{"formula": "surface reaction HCOOH_ads → HCOO_ads + H_ads on Mo(110) with 10.7 × 10¹⁴ cm⁻² of preadsorbed F", "case": "1.12 nm² cell", "xc": "r2SCAN+rVV10//rev-vdW-DF2", "remark": "the same calculation in rev-vdW-DF2 missed its lab check on clean surfaces' barriers; the layer has a lower arrangement that the search missed; the barrier may be too high, as the path starts above the reactants' lowest state; any barrier to entering the layer is left out", "TS energy vs. gas-phase reactant [eV]": -0.75}
{"formula": "reaction Rh(cod)(Cp)* → Rh(cod)* + (Cp)* on Rh(111) precovered with 3.8 NH per nm²", "case": "1.57 nm² cell, cod: 1,5-cyclooctadiene", "xc": "optB88-vdW//rev-vdW-DF2", "remark": "the same calculation in rev-vdW-DF2 missed its lab check on clean surfaces' barriers; any barrier to entering the layer is left out; only an estimate, as no saddle converged", "TS energy vs. gas-phase reactant [eV]": -0.18}
{"formula": "reaction Ru(PhEt)(chd)* → Ru(chd)* + PhEt* on Ru(0001) precovered with 10.1 H per nm²", "case": "1.59 nm² cell, PhEt: ethylbenzene, chd: 1,3-cyclohexadiene", "xc": "RPBE//rev-vdW-DF2", "remark": "the search may have missed a lower arrangement of the layer; the path may rise further; any barrier to entering the layer is left out; only an estimate, as no saddle converged", "TS energy vs. gas-phase reactant [eV]": 2.28}
{"formula": "reaction Ti(CH3)2Cp2* → Ti(cyclo[CCHCHCHCH])(CH3)2(Cp)* + H* on Si-terminated C54-TiSi2(111) precovered with 17.6 Ti per nm²", "case": "1.82 nm² cell", "xc": "optB88-vdW//rev-vdW-DF2", "remark": "the same calculation in rev-vdW-DF2 missed its lab check on clean surfaces' barriers; the program warned about an electronic state; the barrier may be too low, as DFT didn't follow the whole path", "TS energy vs. gas-phase reactant [eV]": -2.73}